Computed values

alpha-Al2O3 (space group R-3c), Si–O complex (Si_Al–O_i), charge 0, spin 1/2, about C1 symmetry, nucleus: O with 3 Al at 1.85 to 2.16 Å and 2 O at 1.89 to 2.08 Å, part of the defect and with the most spin by r2SCAN on HSE06 geometries (remark: this charge is never the stable one; in a test radical the isotropic part was over 25% off the all-electron value) → ¹⁷O Fermi contact term -99.9 MHz, axial component of the ¹⁷O hyperfine tensor, (A∥ − A_iso)/2 -84.5 MHz
baddeleyite-type HfO2, N–Sc complex (N_O–Sc_Hf), charge -1, spin 1/2, on the O site with 4 Hf at a mean 2.20 Å, about C1 symmetry, nucleus: O with 3 Hf at 2.11 to 2.23 Å and 1 Sc at 2.22 Å, 2.75 Å from the atom with the most spin by DD-PBE0 on HSE06 geometries (remark: this charge is never the stable one) → ¹⁷O Fermi contact term -9.03 MHz, axial component of the ¹⁷O hyperfine tensor, (A∥ − A_iso)/2 -4.78 MHz, ¹⁷O CQ -0.77 MHz, integrated spin magnetization in the atom's Voronoi volume 0.026 electrons